Computed values

We ran LDA (VWN) on NbGaBr6 (R-3) and found that its calculated VBM–CBM gap is 0.65 eV.

When monoclinic Na<sub>2</sub>AcYS<sub>4</sub> (No. 10) is calculated with DFT (r2SCAN), the calculated VBM–CBM gap is 2.87 eV.

We ran hybrid DFT (HSE06) on cubic LiRh<sub>2</sub>Ge (No. 225) and found that its calculated VBM–CBM gap is 0.00 eV.

When rock-salt zirconium monocarbide (+1% uniaxial strain along [111]) is calculated with DFT (r2SCAN), the calculated VBM–CBM gap is 0.00 eV.

When rhombohedral YNaSTe (No. 160) (on the lattice of YInSTe) is calculated with hybrid DFT (HSE06), the calculated VBM–CBM gap is 2.16 eV.

We ran WC on trigonal ordered Mg<sub>0.5</sub>Zn<sub>0.5</sub>S (No. 156) (-1.2% biaxial strain in the (0001) plane) and found that its calculated VBM–CBM gap is 2.61 eV.

When tellurobismuthite (bismuth(III) telluride) (+3% uniaxial strain along [11-20]) is calculated with HSE06+D3(BJ), the calculated VBM–CBM gap is 0.46 eV. Experiment gives unstrained Bi2Te3 (R-3m) a band gap of 0.15 eV (300 K).

We ran evGW0@r2SCAN on PdTeO3 (P21/m) and found that its calculated VBM–CBM gap is 1.97 eV.